GaNbN2 (P3m1)
functional: HISS+SOC
DOS within ~0.2 eV of EF: 0.325 states/eV per atom
average band velocity magnitude at EF: 4.241 10⁵ m/s